Calculated properties

## Ga3BN3P [P3m1]
HSE06 results
theoretical band-gap energy: 1.36 eV

## insoluble anhydrite (calcium sulfate), under uniaxial strain of +1.6% in the [100] direction, other dimensions fixed
LC-ωPBE results
theoretical band-gap energy: 13.82 eV

## monoclinic K2Li2Se4Zr [C2/m, #12]
r²SCAN results
remark: without LO-TO splitting
highest optical phonon frequency at Γ: 422 cm⁻¹

## orthorhombic ordered Mg0.2Zn0.8Se0.2Te0.8 [Imm2, #44]
TASK results
reciprocal of the direction-averaged inverse hole effective mass: 0.371 mₑ

## monoclinic Ac2Te6Tl3Y [C2/m, #12]
r2SCAN+SOC results
theoretical smallest direct gap: 1.725 eV

## tetragonal GaN3Sc2 [I4/mmm, #139], ε_biax = +2% in the (001) plane
GGA-PBEsol results
volume per atom: 10.9 Å³ per atom

## niobium gallium carbide MAX phase [P63/mmc, #194], ε_biax = -0.75% in the (0001) plane
GGA-PBEsol results
lowest zone-center optical phonon frequency (negative if imaginary): 82.87 cm⁻¹

## rhombohedral In2Te [R-3m, #166], under 2 GPa
HSE06 results
theoretical band-gap energy: 0.00 eV

## monoclinic La3LuP3Sb3Y2 [Cm, #8]
r2SCAN+rVV10 results
electronic density of states near the Fermi level (within about 0.4 eV): 0.148 states/eV per atom

## Mg2Ga2Se5 [P-3m1]
r2SCAN+D3(BJ) results
crystal density: 4.670 g cm⁻³
mean nearest-neighbor separation: 2.464 angstrom
a-axis lattice constant: 3.872 angstrom
lattice constant c: 15.97 angstrom
average distance from the Ga site to its 4 nearest neighbors: 2.438 angstrom

## cubic BaMgMoO6Sr [F-43m, #216], under 10 GPa
r²SCAN results
a-axis lattice constant: 7.838 angstrom
crystal density: 6.086 g cm⁻³
mean nearest-neighbor separation: 2.086 angstrom
smallest first-neighbour distance of molybdenum: 1.900 angstrom
maximum first-shell bond length around molybdenum: 1.900 angstrom
volumetric change: -6.031 %

## orthorhombic ordered PbSnS0.5Se1.5 [Pmm2, #25]
GGA-PBEsol results
lowest zone-center optical phonon frequency (negative if imaginary): -89.66 cm⁻¹

## rhombohedral Br2CaCd [R-3m, #166]
r²SCAN results
CBM effective mass: 0.39 mₑ

## tetragonal ordered K0.5Na0.5ZnBi [P4mm, #99]
r2SCAN+SOC results
volume per atom: 29.0 Å³ per atom

## orthorhombic N6Sr [Fddd, #70], under 5 GPa
GGA-PBEsol results
theoretical band-gap energy: 3.64 eV

## trigonal AlInN6Sc4 [P3m1, #156]
GGA-PBEsol results
remark: without LO-TO splitting
highest optical phonon frequency at Γ: 671 cm⁻¹

## trigonal ordered ZnSe0.125Te0.875 [P3m1, #156], ε_biax = -1% in the (10-10) plane
HSE06 results
remark: without LO-TO splitting
highest optical phonon frequency at Γ: 227 cm⁻¹

## orthorhombic Al3Fe3Pt2RuTi3 [Imm2, #44]
r²SCAN results
remark: doubtful
bulk modulus B_0: 182 GPa

## cubic Cu4InLu [F-43m, #216], ε_biax = +3.6% in the (001) plane
GGA-PBEsol results
lowest zone-center optical phonon frequency (negative if imaginary): 97.93 cm⁻¹

## BaSrTe2 [R-3m], -1.5% uniaxial strain along [11-20]
MACE-MPA-0 (machine-learned potential) results
lowest zone-center optical phonon frequency (negative if imaginary): 76.75 cm⁻¹

## Cs2KMoBrF5 [I4mm]
r2SCAN+D3(BJ)-ATM results
max. atomic spin moment m_s: 1.955 μB

## orthorhombic ordered PtCd0.5Zn0.5 [Pmmm, #47]
HSE06 results
lowest zone-center optical phonon frequency (negative if imaginary): 83.24 cm⁻¹

## tetragonal Al2FeMn [P4/mmm, #123], ε_biax = +1% in the (100) plane
LDA (VWN) results
electronic density of states near the Fermi level (within about 0.2 eV): 0.881 states/eV per atom
mean Fermi velocity ⟨v_F⟩: 2.591 10⁵ m/s
spin polarisation in the vicinity of the Fermi level: -44.90 %
max. atomic spin moment m_s: 2.135 μB

## ZnMoN2 [P63mc], +3% biaxial strain in the (10-10) plane
r²SCAN results
electronic density of states near the Fermi level (within about 0.2 eV): 0.032 states/eV per atom
strain energy: 32.58 meV per atom
direction-averaged in-plane stress σ_ip (positive for tension): 15.59 GPa

## Hf3ZrV2N6 [P-6m2]
MACE-MPA-0 (machine-learned potential) results
bulk modulus B_0: 234 GPa

## tetragonal silver zinc phosphate [I-4, #82]
PBEsol+U results
theoretical smallest direct gap: 2.498 eV

## rhombohedral Ag2Cl6Ti [R-3, #148]
HSE06 results
theoretical smallest direct gap: 2.831 eV

## rhombohedral Pb7Si [R3m, #160]
LDA results
second-order elastic constant C33: 66.27 GPa
second-order elastic constant C44: 14.85 GPa
VRH Poisson's ratio: 0.315
longitudinal sound speed in the polycrystalline material: 2.602 km/s
polycrystalline shear wave velocity: 1.352 km/s
Debye temperature from elastic constants: 138.0 K

## triclinic Ag2BeSe3SnTe [P1, #1]
GGA-PBEsol results
ΔH_f: -0.29 eV per atom

## BaRu2BGe2 [P4/mmm]
PET-OMAD-S (machine-learned potential) results
Voigt–Reuss–Hill shear modulus: 65.18 GPa
VRH Young's modulus: 154.0 GPa
second-order elastic constant C11: 296.7 GPa
second-order elastic constant C12: 65.53 GPa
second-order elastic constant C13: 41.04 GPa
second-order elastic constant C33: 57.52 GPa

## orthorhombic ordered Mg0.5Cd0.25Hg0.25S0.5Se0.5 [Pmm2, #25]
r2SCAN+D3(BJ) results
remark: without LO-TO splitting
highest optical phonon frequency at Γ: 347 cm⁻¹

## trigonal CaCl6CsLa [P312, #149]
LDA results
remark: doubtful: it relaxed to a cell whose proportions differ from the given one's by over 8%
theoretical smallest direct gap: 5.277 eV